We ran optB86b-vdW on C15 yttrium dialuminide and found that its C33 is 178 GPa, its C44 is 58.2 GPa and its C66 is 58.2 GPa.
We ran SCAN on rock-salt chromium nitride and found that its C33 is 646 GPa, its C44 is 170 GPa and its C66 is 170 GPa.
We ran B3LYP on skutterudite Os4CeP12 and found that its C33 is 336 GPa, its C44 is 123 GPa and its C66 is 123 GPa.
When IrNb [P4/mmm] is calculated with r2SCAN+D4, the C33 is 480 GPa, the C44 is 140 GPa and the C66 is 50.7 GPa.